With DFT (r2SCAN), we obtain for MgLa2TiO6 (C2/m) (-1.2% uniaxial strain along [001]) an energy relative to the unstrained cell of 1.507 meV/atom and a uniaxial stress, positive in tension of -3.295 GPa.
With PET-OMat-S (machine-learned potential), we obtain for Li3Ga intermetallic (Fm-3m, No. 225) (biaxial ε_∥ = -3.6%, (110) plane) an energy relative to the unstrained cell of 9.179 meV/atom and a mean in-plane stress, positive in tension of -2.771 GPa.
With PET-OMat-S (machine-learned potential), we obtain for SnGe (tin germanide) (P-6m2, No. 187) (uniaxial [0001] strain of +1.5%, laterally clamped) an energy relative to the unstrained cell of 2.102 meV/atom and a uniaxial stress, positive in tension of 1.452 GPa.
With HISS, we obtain for MoPt3 (Pmmn) (+1.6% biaxial strain in the (100) plane) an energy relative to the unstrained cell of 12.61 meV/atom and a mean in-plane stress, positive in tension of 8.142 GPa.
With PET-OMat-S (machine-learned potential), we obtain for Be2ZnSe3 (beryllium zinc selenide) (Cc, No. 9) (biaxial ε_∥ = +1.2%, (001) plane) an energy relative to the unstrained cell of 2.672 meV/atom and a mean in-plane stress, positive in tension of 1.808 GPa.
With PET-OMat-S+D3(BJ) (machine-learned potential), we obtain for S (P3221) (+1.5% uniaxial strain along [0001]) an energy relative to the unstrained cell of 2.079 meV/atom and a uniaxial stress, positive in tension of 1.877 GPa.
With PET-MAD-S 1.6 (machine-learned potential), we obtain for Cd1 S3 Te1 Zn3 (P3m1, No. 156) (-0.75% [1-100] uniaxial strain) an energy relative to the unstrained cell of 0.261 meV/atom and a uniaxial stress, positive in tension of -0.496 GPa.
Calculations on Ac2 Cs2 S3 Se1 (Pm, No. 6) (+1.6% [100] uniaxial strain) with PET-MAD-S 1.6 (machine-learned potential) yield an energy relative to the unstrained cell of 1.518 meV/atom and a uniaxial stress, positive in tension of 0.883 GPa.
With DFT-PBEsol, we obtain for Ag2 As1 O8 P1 Sr2 (Amm2, No. 38) (-1% [010] uniaxial strain) an energy relative to the unstrained cell of 0.438 meV/atom and a uniaxial stress, positive in tension of -0.970 GPa.
Calculations on Sr3CaBr8 (strontium calcium bromide) (I4/mmm, No. 139) (+1.5% [001] uniaxial strain) with PET-MAD-S 1.6 (machine-learned potential) yield an energy relative to the unstrained cell of 1.417 meV/atom and a uniaxial stress, positive in tension of 0.933 GPa.
With DFT (r2SCAN), we obtain for LaNiO2 (P4/mmm) (-0.8% biaxial strain in the (001) plane) (remark: doubtful) an energy relative to the unstrained cell of 1.809 meV/atom and a mean in-plane stress, positive in tension of -3.005 GPa.
With DFT (r2SCAN), we obtain for C1 O3 Sr1 (R3m, No. 160) (+1% [1-100] uniaxial strain) an energy relative to the unstrained cell of 0.492 meV/atom and a uniaxial stress, positive in tension of 1.228 GPa.
With DFT-PBEsol, we obtain for Al6 As1 P5 (P-4m2, No. 115) (-1.6% [001] uniaxial strain) an energy relative to the unstrained cell of 1.326 meV/atom and a uniaxial stress, positive in tension of -1.226 GPa.
Calculations on Al2 As3 In2 Sb1 (R3m, No. 160) (uniaxial [1-100] strain of +3%, laterally clamped) with PET-OMat-S (machine-learned potential) yield an energy relative to the unstrained cell of 6.303 meV/atom and a uniaxial stress, positive in tension of 2.346 GPa.
With SCAN+rVV10, we obtain for laitakarite (Bi4Se3) (R-3m) (-4.5% uniaxial strain along [1-100]) an energy relative to the unstrained cell of 8.435 meV/atom and a uniaxial stress, positive in tension of -2.006 GPa.
With DFT (r2SCAN), we obtain for BaAu2O4 (I41/a) (+1.2% uniaxial strain along [001]) an energy relative to the unstrained cell of 1.133 meV/atom and a uniaxial stress, positive in tension of 1.980 GPa.